Crystal	Method	γ_APB (cross-slip plane) [mJ/m²]	Solute-induced lattice strain Δa/a [%]	Energy change upon site exchange [eV]
Al3Sc with 1.55% Ta substituted for Sc	DFT-PBE	312	-0.217	2.62